| compound | symmetry | functional | remark | E_form [eV/atom] |
|---|---|---|---|---|
| Ca2ZrTiO6 | I4/m, No. 87 | MACE-MPA-0 (machine-learned potential) | - | -3.30 |
| zinc-blende Si0.5Ge0.5 | - | LAK | doubtful: it includes the strain energy of another functional's geometry | 0.05 |
| Mn3ReNi8In4 | Pm-3m, No. 221 | SevenNet-l3i5 (machine-learned potential) | - | -0.01 |
| ordered MoS1.5Se0.5 | Pm, No. 6 | r2SCAN+D3(BJ) | - | -0.99 |